formula, symmetry, theory, remark, result
BiIn₄N₃, P-43m, vdW-DF-cx, -, density of states N(E) averaged over approximately EF ± 0.4 eV 0.469 states/eV per atom; mixing enthalpy with respect to F-43m InN and F-43m InBi 354.5 meV atom⁻¹
cubic PZr, -, r²SCAN, -, density of states N(E) averaged over approximately EF ± 0.4 eV 0.454 states/eV per atom; highest zone-center phonon frequency of the computed cell 342.1 cm-1
NiPt₄, C2/m, optB86b-vdW, -, density of states N(E) averaged over approximately EF ± 0.4 eV 1.463 states/eV per atom; electron spin polarization in an energy window around EF -17.52 %; largest on-site spin moment 0.731 μB
AsMo, P-6m2, WC, -, density of states N(E) averaged over approximately EF ± 0.4 eV 0.484 states/eV per atom
MnV₂, I4₁/amd, r²SCAN, doubtful, density of states N(E) averaged over approximately EF ± 0.4 eV 1.033 states/eV per atom; electron spin polarization in an energy window around EF -0.98 %; highest zone-center phonon frequency of the computed cell 415.7 cm-1; largest on-site spin moment 3.385 μB
Lu₆S₁₂Te, R-3, MS1, -, density of states N(E) averaged over approximately EF ± 0.4 eV 0.338 states/eV per atom
CoPd₅, P4/mmm, r²SCAN, not the ground state, density of states N(E) averaged over approximately EF ± 0.4 eV 1.233 states/eV per atom; highest zone-center phonon frequency of the computed cell 243.8 cm-1; largest on-site spin moment 2.277 μB
Ag₆AlGa₃La₂, P-6m2, r²SCAN, -, density of states N(E) averaged over approximately EF ± 0.4 eV 0.542 states/eV per atom; polycrystalline shear modulus in the Voigt-Reuss-Hill approximation 26.75 GPa; VRH Young's modulus 72.60 GPa; elastic tensor component C11 107.3 GPa; elastic tensor component C12 71.52 GPa; elastic tensor component C13 68.29 GPa